DFT results

Compound; Symmetry; Case; Functional; Remark; Result
IGZO; P2/m, #10; vacancy-tungsten pair (V(Ga)–W(In)), Ga and Zn ordered in rows, charge -1, spin 1/2, on the In site with 6 O at a mean 2.19 Å, about C1 symmetry, nucleus: Zn with 4 O at 1.96 to 2.01 Å, 3.62 Å from the atom with the most spin; r2SCAN on HSE06 geometries; sensitive to the k-mesh; "eQV_zz/h (⁶⁷Zn) 6.65 MHz; Voronoi spin population of the atom 0.002 electrons"
monoclinic hafnium oxide; P21/c, #14; tantalum-lanthanum pair (Ta(Hf)–La(Hf)), charge -1, spin 1/2, about C1 symmetry, nucleus: O with 1 Ta at 2.04 Å and 2 Hf at 2.08 to 2.13 Å, 2.04 Å from the atom with the most spin; r2SCAN on HSE06 geometries; in a test radical the isotropic part was over 25% off the all-electron value; "¹⁷O hyperfine coupling (A_xx + A_yy + A_zz)/3 -0.28 MHz; uniaxial hyperfine constant b of the oxygen-17 nucleus (A∥ = a + 2b) -3.13 MHz"
amorphous In-Zn oxide (In:Zn = 5:1); -; "In atom (bonded to 5 O; 3.78 Å from the defect) at an O vacancy (charge 0; the missing O was bonded to 3 In; nearest metals In at 1.6 Å, In at 1.9 Å, In at 2.1 Å, In at 3.6 Å and In at 3.6 Å)"; r²SCAN; "such values missed their lab check, which had only other elements; a learned potential made the glass"; "C_Q (e²qQ/h) of ¹¹⁵In 232 MHz; EFG tensor asymmetry 0.25"
amorphous In2O3 (a-In2O3); -; "In atom (bonded to 5 O; 3.22 Å from the defect) at interstitial H (charge -1; as H on metal; nearest metals In at 1.7 Å, In at 3.1 Å, In at 3.1 Å, In at 3.2 Å and In at 3.5 Å)"; r²SCAN; "such values missed their lab check, which had only other elements; a learned potential made the glass; usually not the lowest form at this charge; includes a lasting rearrangement of the glass"; "C_Q (e²qQ/h) of ¹¹⁵In 364 MHz; EFG tensor asymmetry 0.68"
rock-salt PbSe; Fm-3m; Hf on Pb's site, with the pure elements as reservoirs; HSE; "a hybrid suits this metal reservoir poorly; not checked against measurements"; "defect formation energy at mid-gap -2.41 eV; q minimizing the formation energy E_f(q) at E_F = E_g/2 above the VBM 2 e; charge-state +2 formation energy (E_F at the VB maximum) -3.13 eV"
pyridine adsorbed on GaN(0001), with three Cl for every four top Ga atoms; -; coverage 0.95 per nm², intact; r2SCAN+rVV10; the slab has an unscreened polarization field; smallest interatomic distance between non-bonded adsorbate C and surface Cl atoms 3.38 Å
monoclinic zirconia; P21/c, #14; gallium-carbon pair (Ga(Zr)–C(O)), charge 0, spin 1/2, on the O site with 3 Zr at a mean 2.09 Å, about C1 symmetry, nucleus: Zr with 7 O at 2.04 to 2.35 Å, 3.32 Å from the atom with the most spin; HSE; "this charge is never the stable one; the isotropic part is numerically unsure by about 3 MHz; the isotropic part lacks core polarization"; "zirconium-91 principal hyperfine coupling (smallest in magnitude) -6.45 MHz; A(⁹¹Zr) principal value (middle in magnitude) -7.03 MHz; ⁹¹Zr principal hyperfine coupling constant of largest magnitude -11.5 MHz"
α-quartz SiO2(10-10) with 7.6 vicinal silanols per nm², after adsorbing 0.8 HCl per nm²; -; reaction HCl(g) → HCl(surface, split or whole), 1.31 nm² cell; r2SCAN+rVV10; not checked against measurements; integral reaction energy at this coverage, averaged from zero coverage -0.40 eV
organosilicate glass (SiCOH) with CH2 as a quarter of its bridges (modelled as Si32C16O48H32); -; reaction Si-C + CH3OH → Si-OCH3 + H-C of one molecule with one Si-C bond, at one 1.86 Å bond picked as typical, with the attacked Si bonded to 2 O and 2 C, and the leaving C to 2 H and 2 Si at angles of 108°, 110° and 118° to the bond; PBE0-D3(BJ) on r2SCAN+rVV10 geometries; the glass is a bond-switching model; "theoretical zone-center band gap of the bare supercell before adding the molecule 7.01 eV; theoretical E_g (supercell, Γ, pre-reaction complex) 7.07 eV; theoretical supercell bandgap at the Γ point in the transition state 6.55 eV; theoretical band gap E_g of the simulation cell (Γ point, product) 7.03 eV"
non-crystalline GeSe; -; reaction Ge-Ge + H2O → Ge-OH + H-Ge of one molecule with one Ge-Ge bond, at one 2.59 Å bond picked for a low transition state and for a low product, with the attacked Ge bonded to 2 Se and 1 Ge, and the leaving Ge to 3 Se and 1 Ge at angles of 107°, 116° and 122° to the bond; PBE0-D3(BJ) on r2SCAN+rVV10 geometries; "not checked against measurements; a learned potential made the glass"; ΔE(free molecule + empty glass → pre-reaction complex) -0.03 eV
vanadium nitride; P-6m2, #187; molybdenum substitutional on vanadium (Mo(V)); RPBE on r2SCAN geometries; not checked against measurements; heat of solution of molybdenum (references: bulk Mo and bulk V) 1.14 eV
aqueous cleavage of the Si-O bond of Si(OSiH3)2(O⁻)-OSiH3 (a cluster model of SiO2 in an alkali) by HF; -; 3 further explicit waters, etchant at 1 mol/L, associative path; r2SCAN-D4/SMD//B3LYP-D4; this method missed its lab check; "relative Gibbs energy of the pre-reactive complex (25 °C, separated reactants as zero) -34.9 kJ/mol; first transition-state free energy referenced to the reactants at infinite separation (silicon–fluorine bond formation, 25 °C) -10.3 kJ/mol; ΔG_IM relative to the sum of the isolated reactants (adduct intermediate, T = 25 °C) -26.7 kJ/mol; ΔG of TS2 vs. separated reactants (Si–O cleavage, 25 °C) 13.8 kJ/mol; ΔG of the product complex vs. separated reactants (25 °C) -25.4 kJ/mol"
the reaction CoH(PF3)4* → Co(PF3)4* + H* on Si-terminated CoSi2(111) precovered with 6.1 Co per nm²; -; 1.49 nm² cell; harmonic transition-state theory on optB88-vdW//rev-vdW-DF2; "the same calculation in rev-vdW-DF2 missed its lab check on clean surfaces' barriers; the barrier may be far too high, as the path may not begin at the reactant's lowest pose; the program warned about an electronic state; only an estimate, as no saddle converged; may be too fast, as any rise to the separated fragments isn't counted"; log10 of the reaction probability per incident gas molecule at 300 °C -0.1
aqueous oxidation of the Si-Ge bond of Si(OH)-Ge at a corner of a ten-atom cage cut from silicon and capped with H, as on a (111) face, with Si elsewhere (a cluster model of SiGe) by HO2⁻; -; 3 further explicit waters, etchant at 1 mol/L, multistep oxidation; ωB97M-V/SMD//B3LYP-D4; this method missed its lab check; "E_el(reactant complex) − E_el(separated reactants) -76.0 kJ/mol; E_el(TS1, Si-O formation) − E_el(separated reactants) -42.9 kJ/mol; electronic energy of INT (adduct) relative to infinitely separated reactants -72.3 kJ/mol; SCF energy of TS2 relative to the separated reactants, Ge-O bond making with Si-Ge and O-O bond rupture -45.7 kJ/mol; product complex (PC) electronic energy relative to infinitely separated reactants -501.7 kJ/mol"
gas-phase oxidative addition Cu(acac) + N2H4 → Cu(acac)(NH2)2; -; acac: acetylacetonate; transition-state theory with Eckart tunneling on PBE0-D3(BJ)//ωB97X-D3(BJ); "the same calculation in ωB97M-V missed its lab check on rates; spin-contaminated; may be far slower at low pressure; the pair may be trapped as a complex"; "log₁₀[k_∞(100 °C)/(cm³ molec⁻¹ s⁻¹)] -19.0; log₁₀[k_∞(200 °C)/(cm³ molec⁻¹ s⁻¹)] -17.9; log₁₀[k_∞(300 °C)/(cm³ molec⁻¹ s⁻¹)] -17.2; log₁₀[k_∞(400 °C)/(cm³ molec⁻¹ s⁻¹)] -16.7"
amorphous In-Ga oxide (In:Ga = 1:5); -; O atom (bonded to 3 Ga at 1.88 to 1.96 Å), defect-free, quenched sample 6; r²SCAN; "such values missed their lab check; a learned potential made the glass"; "¹⁷O NMR quadrupolar coupling parameter C_Q 5.70 MHz; EFG tensor asymmetry 0.29"